Computed values

MACE-MPA-0 (machine-learned potential) run on Cd3Mg2S5 [R3m, no. 160], lithium atom occupying a magnesium lattice site (site 1 of 2), 1 out of 8 finished: substitutional energy = 0.94 eV
hybrid DFT (HSE06) run on ZnCaSbH [P3m1, no. 156], neutral zinc-on-calcium antisite, 36-atom host supercell finished: calculated widest gap in the density of states around EF = 0.884 eV, calculated gap between the highest occupied and lowest unoccupied levels = 0.884 eV
hybrid DFT (HSE06) run on anti-CdI2-type tantalum hemicarbide finished: density of electronic states g(E) within roughly 0.4 eV on either side of the Fermi level = 0.202 states/eV per atom
HSE06+D3(BJ) run on Rh2BaF12 [P-1, no. 2], nanosheet, 2-layer finished: largest atomic spin magnetic moment = 1.138 Bohr magnetons
DFT (r2SCAN) run on Ru3Sn2S2 [R-3m], neutral H interstitial, 28-atom cell finished: density of electronic states g(E) within roughly 0.4 eV on either side of the Fermi level = 0.739 states/eV per atom
DFT-PBEsol run on scandium(III) sulfide [Fddd, no. 70], lithium atom occupying a scandium lattice site (site 1 of 2), 1 out of 16 (remark: doubtful: the moment doesn't fit the electron count, so bands are partly filled on this k-mesh) finished: total spin magnetic moment of the cell = 0.601 Bohr magnetons, largest atomic spin magnetic moment = 0.087 Bohr magnetons
DFT-PBEsol run on GaInB2N4 [I-42m, no. 121], neutral vacancy on the boron sublattice, 32-atom supercell, referenced to the pure elements finished: E_f = 6.07 eV
DFT (r2SCAN) run on calcium hexafluorotitanate [Fm-3m, no. 225], (001) surface, film 8.2 angstroms in thickness finished: γ_surf = 0.30 J m-2
PET-OMat-S (machine-learned potential) run on In3P2As [P63mc], (10-10) surface, 10.9 Å film finished: γ_surf = 0.46 J m-2
DFT-PBEsol run on Ag7Au3 [P-1, no. 2] finished: density of electronic states g(E) within roughly 0.4 eV on either side of the Fermi level = 0.241 states/eV per atom
DFT-PBEsol run on AuCsC2 [P4/mmm, no. 123], (110) surface, film 6.7 angstroms in thickness finished: ionisation energy = 4.52 eV
vdW-DF-C09 run on ScY12La3 [P4/mmm, no. 123], barium atom occupying a lanthanum lattice site (site 2 of 2), 1 out of 6 finished: density of electronic states g(E) within roughly 0.4 eV on either side of the Fermi level = 1.536 states/eV per atom
rVV10 run on Ge2Si3C5 [Imm2, no. 44], nanosheet, 1-layer-thick film finished: density of electronic states g(E) within roughly 0.2 eV on either side of the Fermi level = 0.136 states/eV per atom
optB88-vdW run on PdNa2Se2 [Cmc2_1, no. 36], (100) surface, film 7.4 angstroms in thickness finished: ionisation energy = 3.90 eV
DFT (LDA) run on Cu2BeBr4 [I-42m, no. 121], (100) surface, film 5.6 angstroms in thickness finished: E_vac − E_CBM = 3.57 eV
HISS+SOC run on CdRb2SbH [P2_1/m, no. 11] finished: electron effective mass m* = 0.34 mₑ